Calculated properties

compound  space group  functional  remark  energy of formation [eV/atom]
trigonal Ba1 O6 Se1 Sn1  P312  PBEsol+D3(BJ)  -  -1.57
trigonal Ga2 La1 Sr1 Zn2  P-3m1  TM  doubtful: it includes the strain energy of another functional's geometry  -0.45